Simulation summary

phonons alone in PBEsol, at 300 K gives SrZn2Al2 [I4/mmm] an electron mean free path λ (300 K) of 13.0 nm.
phonons alone in PBEsol, at 300 K predicts that SnTaRh2 [I4/mmm] has an electron mean free path λ (300 K) of 2.3 nm.
phonons alone in PBEsol, at 300 K gives AgSr2O2I2 [I4/mmm] an electron mean free path λ (300 K) of 12.8 nm.
phonons alone in PBEsol, at 300 K gives GaY [Cmcm] an electron mean free path λ (300 K) of 3.4 nm.
phonons alone in PBEsol, at 300 K gives Ta2CAs [P63/mmc] an electron mean free path λ (300 K) of 8.4 nm.
phonons alone in PBEsol, at 300 K gives Ca3Co4Si4 [I-43m] an electron mean free path λ (300 K) of 3.7 nm.
phonons alone in r2SCAN, at 300 K predicts that antiperovskite SnSc3C has an electron mean free path λ (300 K) of 8.0 nm.
phonons alone in PBEsol, at 300 K gives Ta2CP [P63/mmc] an electron mean free path λ (300 K) of 8.8 nm.
phonons alone in PBEsol, at 300 K predicts that ZnCa [Pm-3m] has an electron mean free path λ (300 K) of 7.4 nm.
phonons alone in PBEsol, at 300 K predicts that Rh2MgSc [Fm-3m] has an electron mean free path λ (300 K) of 20.3 nm.
phonons alone in PBEsol, at 300 K gives SnAuBaLiAs [P4/nmm] an electron mean free path λ (300 K) of 7.4 nm.
phonons alone in PBEsol, at 300 K gives SnTi2C MAX phase an electron mean free path λ (300 K) of 10.7 nm.
phonons alone in PBEsol, at 300 K gives TcYSi [P4/nmm] an electron mean free path λ (300 K) of 3.8 nm.
phonons alone in PBEsol, at 300 K gives AlB2-type ZrB2 an electron mean free path λ (300 K) of 50.9 nm.
phonons alone in PBEsol, at 300 K predicts that ZnNi4La [P-6m2] has an electron mean free path λ (300 K) of 6.9 nm.
phonons alone in PBEsol, at 300 K predicts that NaSn2As2 [R-3m] has an electron mean free path λ (300 K) of 3.8 nm.